First-principles data

Calculations on F₁₀Sn₃Zr (Cmcm, No. 63) with r²SCAN yield a mean Bader basin volume V_Bader of Zr of 9.4 Å^3, a mean Bader basin volume V_Bader of Sn of 20.6 Å^3 and a mean Bader basin volume V_Bader of F of 13.7 Å^3.

With r²SCAN, we obtain for GeO₅SrTi (C2/c, No. 15) a ΔE_hull of 0.0 meV/atom, a cohesive energy (E_coh) of 5.93 eV per atom and a crystal density of 4.69 g/cm^3.